formula & system & method & absolute value of the imaginary frequency [cm⁻¹] & d(Al–Si) of the additional bond between the reactants [Å] & Mayer bond order of the extra aluminum–silicon bond connecting the two reactant fragments & net Hirshfeld charge on the first reactant moiety [e] \\
\hline
the transition state of the gas-phase ligand exchange AlH2Cl + SiH4 → AlH3 + SiH3Cl & singlet path & ωB97X-D3(BJ) & 280 & 2.92 & 0.20 & 0.00 \\